{"formula": "YInN2", "sg": "R-3m, #166", "xc": "DFT (LDA)", "remark": "doubtful: it includes the strain energy of another functional's geometry", "formation enthalpy [eV/atom]": -1.03}
{"formula": "GeSb2S4", "sg": "R3m", "case": "+1.5% uniaxial strain along [11-20]", "xc": "rev-vdW-DF2", "strain energy E_s [meV per atom]": 1.001, "uniaxial tensile stress (negative in compression) [GPa]": 0.968}
{"formula": "YReOs2Si2", "sg": "Cmmm", "case": "at 3 GPa", "xc": "optB86b-vdW", "electronic density of states near the Fermi level (within about 0.2 eV) [states/eV per atom]": 0.699}
{"formula": "TaNbN", "sg": "P4/nmm, #129", "xc": "DFT (r2SCAN)", "remark": "doubtful: it includes the strain energy of another functional's geometry", "formation enthalpy [eV/atom]": -0.83}
{"formula": "GeAsSe", "case": "sheet, strained +1% along both in-plane axes", "xc": "PET-MAD-S 1.6+D3(BJ) (machine-learned potential)", "lowest optical-branch frequency at the BZ center (negative for an imaginary mode) [1/cm]": 34.78}
{"formula": "ordered Hf0.5Zr0.5O2", "sg": "P-4m2, #115", "xc": "HSE06@PBE", "calculated minimum vertical band gap [eV]": 6.344}
{"formula": "Sr3Ru2O5Br2", "sg": "I4/mmm, #139", "case": "(001) biaxial strain, ε = +1.5%", "xc": "PET-OMAD-S (machine-learned potential)", "average volume per atom [Å3/atom]": 16.7}
{"formula": "anatase-type SnO2", "sg": "I4_1/amd, #141", "case": "uniaxially strained by -3% along [110]", "xc": "DFT (PBEsol)", "lowest optical-branch frequency at the BZ center (negative for an imaginary mode) [1/cm]": 138.5, "mean electronic dielectric constant ε_∞": 4.169, "directionally averaged long-wavelength refractive index": 2.042, "observed": "unstrained SnO2 (rutile, P42/mnm): electronic permittivity 4 (directional average); unstrained SnO2 (tetragonal, P42/mnm): refractive index 1.997 (293 K)"}
{"formula": "Mn5Sn3", "sg": "P6_3/mcm, #193", "xc": "WC", "electronic density of states near the Fermi level (within about 0.4 eV) [states/eV per atom]": 0.661, "spin polarization around the Fermi energy [%]": -41.29, "maximum local spin moment [μB]": 3.415}
{"formula": "CsRbCuInCl6", "sg": "F-43m, #216", "xc": "DFT (PBEsol)", "average volume per atom [Å3/atom]": 25.4}
{"formula": "ordered Mg0.25Cd0.5Zn0.25S", "sg": "P3m1, #156", "case": "uniaxially strained by +0.8% along [11-20]", "xc": "DFT (LDA)", "calculated minimum vertical band gap [eV]": 1.165}
{"formula": "Ba2ZrTiO6", "sg": "Pmm2", "case": "+1% biaxial strain in the (001) plane", "xc": "PET-MAD-S 1.6 (machine-learned potential)", "average volume per atom [Å3/atom]": 14.2}